Computed values

reaction 2 PtF6(g) + SiH2I2(g) → Pt2Si(s) + 6 F2(g) + H2(g) + I2(g) | optB88-vdW//rev-vdW-DF2 (remark: this method missed its lab check, putting depositions too far uphill) | ΔE_el for the reaction 14.85 eV | thermodynamic driving force as ΔG of reaction at 200 °C, each gas at 1 bar 11.58 eV | thermodynamic driving force as ΔG of reaction at 300 °C, each gas at 1 bar 10.95 eV | thermodynamic driving force as ΔG of reaction at 400 °C, each gas at 1 bar 10.32 eV